Computed values

| formula | space group | case | functional | remark | result |
|---|---|---|---|---|---|
| tetragonal Zn4STe3 | I-42m | (1 0 0) surface plane, 8.8-Å-thick slab | hybrid DFT (HSE06) | - | E_surf 0.7 J/m2 |
| Cu6ZnGa | P-6m2 | Si substituting for Ga, 1 in 6 | DFT (PBEsol) | - | substitution energy 0.0 eV |
| orthorhombic Cu2CdSiS4 | Pmn2_1 | hafnium substituting for copper, 1 in every 8 substituted | DFT (r2SCAN) | - | net spin magnetisation per cell 1 Bohr magnetons; maximum local spin moment 0.390 Bohr magnetons |
| tetragonal titanium ruthenium silicide TiRu5Si4 | P4/mmm | - | DFT (r2SCAN) | - | unit-cell edge length a 2.947 Å; lattice constant c 14.69 Å |
| monoclinic Ga2AsSb | P2_1 | (1 0 0) surface plane, 3.8-Å-thick slab | DFT (r2SCAN) | - | E_surf 0.3 J/m2 |
| SrCaNiZn | R3m | - | AM05 | - | theoretical band gap E_g 0.0 eV |
| hexagonal calcium copper germanide Ca2Cu3Ge | P6_3/mmc | - | DFT (r2SCAN) | - | unit-cell edge length a 5.334 Å; lattice constant c 8.468 Å |
| CdSe | Fm-3m | - | DFT (r2SCAN) | doubtful: the average over energy may be far from the value at the Fermi level itself, and can even change the other way | DOS within ~0.4 eV of E_F 0.269 states/eV per atom |